Calculated properties

amorphous InGaZnO4, O atom (bonded to 1 In, 1 Ga and 1 Zn at 1.80 to 2.02 Å), undefected host, quenched structure no. 3; r2SCAN with semicore states (remark: such values missed their lab check; a learned potential made the glass); C_Q(¹⁷O) 5.19 MHz